Calculated properties

We ran G0W0 from r2SCAN on InMg2AgTe4 (No. 121) and found that its complexity factor of the holes by G0W0 is 1.8, its hole mass by G0W0, in the lightest direction is 0.65 mₑ, its hole mass by G0W0, in the heaviest direction is 0.72 mₑ, its assured complexity factor of the holes by G0W0 is 1.8 and its assured density-of-states mass of the holes by G0W0 is 1.00 mₑ.
When SnLi2SiS4 (No. 121) is calculated with G0W0 from r2SCAN, the complexity factor of the holes by G0W0 is 5.5, the hole mass by G0W0, in the lightest direction is 0.56 mₑ, the hole mass by G0W0, in the heaviest direction is 0.83 mₑ, the assured complexity factor of the holes by G0W0 is 5.5 and the assured density-of-states mass of the holes by G0W0 is 1.95 mₑ.
We ran G0W0 from r2SCAN on CaSn2O5 (Cmcm) and found that its complexity factor of the holes by G0W0 is 2.5, its hole mass by G0W0, in the lightest direction is 1.39 mₑ, its hole mass by G0W0, in the heaviest direction is 27.99 mₑ, its assured complexity factor of the holes by G0W0 is 2.5 and its assured density-of-states mass of the holes by G0W0 is 4.96 mₑ.
When RbTiTaO5 (Pnma) is calculated with G0W0 from r2SCAN, the complexity factor of the holes by G0W0 is 5.2, the hole mass by G0W0, in the lightest direction is 3.11 mₑ, the assured complexity factor of the holes by G0W0 is 5.0 and the assured density-of-states mass of the holes by G0W0 is 15.29 mₑ.
We ran G0W0 from r2SCAN on pyrochlore lanthanum hafnate (No. 227) and found that its complexity factor of the holes by G0W0 is 1.7, its hole mass by G0W0, in the lightest direction is 2.00 mₑ, its hole mass by G0W0, in the heaviest direction is 2.00 mₑ, its assured complexity factor of the holes by G0W0 is 1.5 and its assured density-of-states mass of the holes by G0W0 is 2.54 mₑ.
When In2BaP2 (No. 11) is calculated with G0W0 from r2SCAN, the complexity factor of the holes by G0W0 is 1.6, the hole mass by G0W0, in the lightest direction is 0.46 mₑ, the hole mass by G0W0, in the heaviest direction is 1.27 mₑ, the assured complexity factor of the holes by G0W0 is 1.6 and the assured density-of-states mass of the holes by G0W0 is 0.93 mₑ.
When Al3GaN4 (No. 31) is calculated with G0W0 from r2SCAN, the complexity factor of the holes by G0W0 is 2.3, the hole mass by G0W0, in the lightest direction is 0.45 mₑ, the hole mass by G0W0, in the heaviest direction is 3.57 mₑ, the assured complexity factor of the holes by G0W0 is 2.3 and the assured density-of-states mass of the holes by G0W0 is 1.87 mₑ.
When AlAcO3 (No. 221) is calculated with G0W0 from r2SCAN, the complexity factor of the holes by G0W0 is 2.3, the hole mass by G0W0, in the lightest direction is 1.52 mₑ, the hole mass by G0W0, in the heaviest direction is 1.52 mₑ, the assured complexity factor of the holes by G0W0 is 2.3 and the assured density-of-states mass of the holes by G0W0 is 2.68 mₑ.
When Ga2GeSe (No. 122) is calculated with G0W0 from r2SCAN, the complexity factor of the holes by G0W0 is 1.8, the hole mass by G0W0, in the lightest direction is 0.60 mₑ, the hole mass by G0W0, in the heaviest direction is 0.62 mₑ, the assured complexity factor of the holes by G0W0 is 1.8 and the assured density-of-states mass of the holes by G0W0 is 0.89 mₑ.
When TiMgN2 (No. 166) is calculated with G0W0 from r2SCAN, the complexity factor of the holes by G0W0 is 1.8, the hole mass by G0W0, in the lightest direction is 0.40 mₑ, the hole mass by G0W0, in the heaviest direction is 2.23 mₑ, the assured complexity factor of the holes by G0W0 is 1.8 and the assured density-of-states mass of the holes by G0W0 is 0.82 mₑ.
When Mg2Sn3O8 (P4332) is calculated with G0W0 from r2SCAN, the complexity factor of the holes by G0W0 is 1.4, the hole mass by G0W0, in the lightest direction is 10.27 mₑ, the hole mass by G0W0, in the heaviest direction is 10.27 mₑ, the assured complexity factor of the holes by G0W0 is 1.4 and the assured density-of-states mass of the holes by G0W0 is 10.19 mₑ.
When zinc-blende magnesium sulfide is calculated with G0W0 from r2SCAN, the complexity factor of the holes by G0W0 is 2.6, the hole mass by G0W0, in the lightest direction is 1.76 mₑ, the hole mass by G0W0, in the heaviest direction is 1.76 mₑ, the assured complexity factor of the holes by G0W0 is 2.4 and the assured density-of-states mass of the holes by G0W0 is 2.96 mₑ.
We ran G0W0 from r2SCAN on HfO2 (P42/nmc) and found that its complexity factor of the holes by G0W0 is 6.2, its hole mass by G0W0, in the lightest direction is 1.61 mₑ, its hole mass by G0W0, in the heaviest direction is 1.92 mₑ, its assured complexity factor of the holes by G0W0 is 3.2 and its assured density-of-states mass of the holes by G0W0 is 2.94 mₑ.
When scheelite-type zirconium germanate is calculated with G0W0 from r2SCAN, the complexity factor of the holes by G0W0 is 3.3, the hole mass by G0W0, in the lightest direction is 2.40 mₑ, the hole mass by G0W0, in the heaviest direction is 21.33 mₑ, the assured complexity factor of the holes by G0W0 is 2.9 and the assured density-of-states mass of the holes by G0W0 is 5.06 mₑ.
When SrSbO2Cl (No. 63) is calculated with G0W0 from r2SCAN, the complexity factor of the holes by G0W0 is 3.7, the hole mass by G0W0, in the lightest direction is 1.11 mₑ, the assured complexity factor of the holes by G0W0 is 3.7 and the assured density-of-states mass of the holes by G0W0 is 6.09 mₑ.
We ran G0W0 from r2SCAN on GaAg2BS4 (No. 82) and found that its complexity factor of the holes by G0W0 is 2.8, its hole mass by G0W0, in the lightest direction is 0.83 mₑ, its hole mass by G0W0, in the heaviest direction is 1.85 mₑ, its assured complexity factor of the holes by G0W0 is 2.8 and its assured density-of-states mass of the holes by G0W0 is 2.02 mₑ.
We ran G0W0 from r2SCAN on In2CaP2 (No. 194) and found that its complexity factor of the holes by G0W0 is 2.6, its hole mass by G0W0, in the lightest direction is 0.10 mₑ, its hole mass by G0W0, in the heaviest direction is 0.94 mₑ, its assured complexity factor of the holes by G0W0 is 2.6 and its assured density-of-states mass of the holes by G0W0 is 0.46 mₑ.
We ran G0W0 from r2SCAN on cubic gallium arsenide and found that its complexity factor of the holes by G0W0 is 2.0, its hole mass by G0W0, in the lightest direction is 0.39 mₑ, its hole mass by G0W0, in the heaviest direction is 0.39 mₑ, its assured complexity factor of the holes by G0W0 is 2.0 and its assured density-of-states mass of the holes by G0W0 is 0.61 mₑ.
When AlLu3O6 (No. 148) is calculated with G0W0 from r2SCAN, the complexity factor of the holes by G0W0 is 4.6, the hole mass by G0W0, in the lightest direction is 2.41 mₑ, the hole mass by G0W0, in the heaviest direction is 2.86 mₑ, the assured complexity factor of the holes by G0W0 is 4.6 and the assured density-of-states mass of the holes by G0W0 is 6.37 mₑ.
We ran G0W0 from r2SCAN on BiCa2H (No. 129) and found that its complexity factor of the holes by G0W0 is 1.6, its hole mass by G0W0, in the lightest direction is 0.20 mₑ, its hole mass by G0W0, in the heaviest direction is 0.87 mₑ, its assured complexity factor of the holes by G0W0 is 1.6 and its assured density-of-states mass of the holes by G0W0 is 0.55 mₑ.
When calcite lutetium borate (No. 167) is calculated with G0W0 from r2SCAN, the complexity factor of the holes by G0W0 is 5.0, the hole mass by G0W0, in the lightest direction is 1.36 mₑ, the hole mass by G0W0, in the heaviest direction is 3.86 mₑ, the assured complexity factor of the holes by G0W0 is 5.0 and the assured density-of-states mass of the holes by G0W0 is 4.51 mₑ.
When GaAcO3 (No. 221) is calculated with G0W0 from r2SCAN, the complexity factor of the holes by G0W0 is 7.5, the hole mass by G0W0, in the lightest direction is 1.51 mₑ, the hole mass by G0W0, in the heaviest direction is 1.51 mₑ, the assured complexity factor of the holes by G0W0 is 2.8 and the assured density-of-states mass of the holes by G0W0 is 3.43 mₑ.
We ran G0W0 from r2SCAN on Ga3Pb3SbSi2O14 (No. 150) and found that its complexity factor of the holes by G0W0 is 1.2, its hole mass by G0W0, in the lightest direction is 1.50 mₑ, its hole mass by G0W0, in the heaviest direction is 1.74 mₑ, its assured complexity factor of the holes by G0W0 is 1.2 and its assured density-of-states mass of the holes by G0W0 is 1.88 mₑ.
When Sn2Sb2Te5 (P-3m1) is calculated with G0W0 from r2SCAN, the complexity factor of the holes by G0W0 is 7.3, the hole mass by G0W0, in the lightest direction is 0.23 mₑ, the hole mass by G0W0, in the heaviest direction is 2.69 mₑ, the assured complexity factor of the holes by G0W0 is 7.3 and the assured density-of-states mass of the holes by G0W0 is 1.22 mₑ.
We ran G0W0 from r2SCAN on Li2HgSnSe4 (I-42m) and found that its complexity factor of the holes by G0W0 is 0.9, its hole mass by G0W0, in the lightest direction is 0.85 mₑ, its hole mass by G0W0, in the heaviest direction is 1.19 mₑ, its assured complexity factor of the holes by G0W0 is 0.9 and its assured density-of-states mass of the holes by G0W0 is 0.90 mₑ.
We ran G0W0 from r2SCAN on Al2ZnGeN4 (No. 121) and found that its complexity factor of the holes by G0W0 is 6.4, its hole mass by G0W0, in the lightest direction is 0.99 mₑ, its hole mass by G0W0, in the heaviest direction is 1.59 mₑ, its assured complexity factor of the holes by G0W0 is 4.9 and its assured density-of-states mass of the holes by G0W0 is 3.20 mₑ.
We ran G0W0 from r2SCAN on MgTe (F-43m) and found that its complexity factor of the holes by G0W0 is 2.2, its hole mass by G0W0, in the lightest direction is 0.96 mₑ, its hole mass by G0W0, in the heaviest direction is 0.96 mₑ, its assured complexity factor of the holes by G0W0 is 2.2 and its assured density-of-states mass of the holes by G0W0 is 1.61 mₑ.